A-type Pr2O3 in P-3m1 (under biaxial strain of -1% in the (10-10) plane) was studied in DFT-PBE, where its electronic DOS in a window of about ±0.2 eV centered on the Fermi energy equals 1.811 states/eV per atom, its spin polarization near the Fermi level equals 100 %, its largest local spin magnetic moment μ_spin equals 1.874 μ_B, its ΔE vs. the undeformed cell equals 1.294 meV/atom and its average of the two in-plane principal stresses (tension taken as positive) equals -1.358 GPa.

Within SevenNet-l3i5 (machine-learned potential), Ni3CoB2 in Fmm2 (under biaxial strain of +1.5% in the (001) plane) is found to have a ΔE vs. the undeformed cell of 5.194 meV/atom and an average of the two in-plane principal stresses (tension taken as positive) of 6.199 GPa.

Within DFT-PBEsol, LuS in P6_3/mmc is found to have a density of 8.969 g/cm³, an average nearest-neighbor distance of 2.687 Å, a unit-cell parameter a of 3.621 Å, a c lattice constant of 6.751 Å and a shortest interatomic distance involving Lu of 2.687 Å.

Within DFT-PBE, CdSiN2 in P3m1 is found to have a density of 5.610 g/cm³, an average nearest-neighbor distance of 1.845 Å, a unit-cell parameter a of 3.153 Å, a c lattice constant of 5.794 Å and an average nearest-neighbor distance at the 4-coordinate Cd site of 2.208 Å.